With r2SCAN+rVV10//rev-vdW-DF2, we obtain for the reaction CoCp(CO)2* + O* → Co(cyclo[CCHCHCHCH])(CO)2* + OH* on Co(0001) (remark: this method puts whole depositions too far uphill; its magnetic state may differ from rev-vdW-DF2's) a reaction energy (each species adsorbed separately) of 0.11 eV. Calculations on the reaction Ti(N(CH3)2)(NH2)* → Ti(N(CH3)2)(NH)* + H* on N/Ti-terminated TiN(100) with rev-vdW-DF2 (remark: this method puts whole depositions too far uphill) yield a reaction energy (each species adsorbed separately) of 0.71 eV. Calculations on the etch step (*Si)GeBr3 → *SiBr + GeBr2(g) (GeBr2 leaving) on Si(111) with one H on each top Si atom (surface unit cell of 1.15 nm²) with transition-state theory on RPBE//r2SCAN+rVV10 (remark: r2SCAN+rVV10 missed its lab check on barriers) yield a log10 of the rate constant of crossing the barrier in s⁻¹ (25 °C) of -2.5, a log10 of the rate constant of crossing the barrier in s⁻¹ (250 °C) of 4.1 and a log10 of the rate constant of crossing the barrier in s⁻¹ (600 °C) of 7.6. With PBEsol + defect scattering theory, we obtain for Cl incorporated on the Si sublattice in trimolybdenum silicide (Pm-3n, cubic) (remark: not checked against measurements) a residual resistivity in the dilute limit of 7.52 μΩ cm per at.%.